ThFe₃Ni₂ (space group P6/mmm) by DFT (r2SCAN) -> net magnetization 1.35 μ_B/atom
MnFeS₂ (space group Pccm) by DFT-PBEsol (remark: the magnetic order is undecided) -> net magnetization 0.19 μ_B/atom
CsAuHg (space group P63/mmc) by DFT (r2SCAN) -> net magnetization 0.00 μ_B/atom
BaB2O3F2 (space group P21) by DFT (r2SCAN) -> net magnetization 0.00 μ_B/atom
TlBa₂NbO₆ (space group Amm2) by hybrid DFT (HSE06) -> net magnetization 0.00 μ_B/atom
La3Ag3Sb4 (space group I-43d) by r2SCAN+rVV10 -> net magnetization 0.00 μ_B/atom
BaIn₂As₂ (space group P6₃/mmc) by DFT-PBE -> net magnetization 0.00 μ_B/atom
Na₂Ta₂CSb₂ (space group I4/mmm) by DFT (r2SCAN) -> net magnetization 0.00 μ_B/atom
Rh₃Te₈ (space group R-3) by DFT-PBE -> net magnetization 0.00 μ_B/atom
La2GdAs2 (space group P-3m1) by DFT (r2SCAN) -> net magnetization 0.00 μ_B/atom
Mn₄CrS₅ (space group Cmc2₁) by DFT (r2SCAN) -> net magnetization 0.10 μ_B/atom
TiVMoB₇ (space group P2/m) by DFT (r2SCAN) -> net magnetization 0.00 μ_B/atom
NiCoMnF₆ (space group P4₂nm) by r2SCAN+U -> net magnetization 0.00 μ_B/atom
K4PtS2 (space group R-3m) by hybrid DFT (HSE06) -> net magnetization 0.00 μ_B/atom
Ba2NH (space group R-3m) by DFT-PBE -> net magnetization 0.00 μ_B/atom
dirubidium telluride (space group I4₁/amd) by r2SCAN+rVV10 -> net magnetization 0.00 μ_B/atom
cobaltic fluoride (space group I4₁/amd) by r2SCAN+U -> net magnetization 0.00 μ_B/atom
Nb₃Mn₁₀Fe₂B₄ (space group Immm) by DFT (r2SCAN) -> net magnetization 0.00 μ_B/atom
K₂RuBr₆ (space group C2/m) by r2SCAN+rVV10 -> net magnetization 0.00 μ_B/atom
AgGaSiS₄ (space group I-4) by HSEsol -> net magnetization 0.00 μ_B/atom
CsCaLaTe₃ (space group Cmcm) by DFT-PBE -> net magnetization 0.00 μ_B/atom
HgFeF₆ (space group P-1) by DFT (r2SCAN) -> net magnetization 0.00 μ_B/atom
MgMn₂Ge₂ (space group I4/mmm) by DFT (r2SCAN) -> net magnetization 0.00 μ_B/atom
K₂Co₂O₅ (space group C2/c) by r2SCAN+U -> net magnetization 0.00 μ_B/atom
Y2CI (space group P-3m1) by r2SCAN+rVV10 -> net magnetization 0.04 μ_B/atom
TlSBr₇ (space group R3m) by r2SCAN+rVV10 -> net magnetization 0.00 μ_B/atom
PdCu₄ (space group P4₂/m) by DFT (r2SCAN) -> net magnetization 0.00 μ_B/atom
ScHfFe₄ (space group P6₃mc) by DFT (r2SCAN) -> net magnetization 1.19 μ_B/atom
ThIr₂Sn₂ (space group P4/nmm) by DFT (r2SCAN) -> net magnetization 0.00 μ_B/atom
C6Cl6 (space group P-1) by r2SCAN+rVV10 -> net magnetization 0.00 μ_B/atom
Rb₃Ag₂Au₅ (space group Cmmm) by DFT (r2SCAN) -> net magnetization 0.00 μ_B/atom
SrMgSi (space group Pnma) by DFT (r2SCAN) -> net magnetization 0.00 μ_B/atom